Calculated properties

According to r2SCAN, AgGaS2O8 (C2/m) has a density ρ of 4.158 g/cm^3, an average distance from each atom to its closest neighbor of 1.586 Å, an a-axis lattice constant of 7.943 Å, a lattice parameter b of 5.130 Å, a unit-cell parameter c of 7.250 Å and an average bond length from S to its 4 closest atoms of 1.476 Å.
At the r2SCAN level, PbZrSe3 (Pnma) shows a density ρ of 6.339 g/cm^3, an average distance from each atom to its closest neighbor of 2.713 Å, an a-axis lattice constant of 9.688 Å, a lattice parameter b of 3.943 Å, a unit-cell parameter c of 14.68 Å and an average bond length from Pb to its 8 closest atoms of 3.378 Å.